Simulation summary

[r²SCAN+rVV10] AuSe2Y3 in Immm, 197Au Mössbauer parameters: quadrupolar splitting for Au = 2.89 mm/s, Vzz at the Au nucleus = 25.8 ×10²¹ V/m², EFG asymmetry parameter η at the Au site = 0.58